{"formula": "trigonal InSiTe3", "sg": "P-31m", "case": "two-dimensional crystal, 1 layer", "xc": "HSE12s", "ionization energy [eV]": 5.7}
{"formula": "rhombohedral Ga3Al5Sb8", "sg": "R3m", "case": "neutral antimony self-interstitial, 48-atom cell, from the pure elements", "xc": "PBEsol", "formation energy [eV]": 2.6}